formula & symmetry & system & functional & configurational energy relative to the ordered Amm2 structure containing 53% unlike pairs [meV/atom] \\
\hline
Ba$_2$AcLaO$_4$I$_2$ & Pm, monoclinic & Amm2 configuration, 76% heteroatomic pairs & HSE06 & -11.37 \\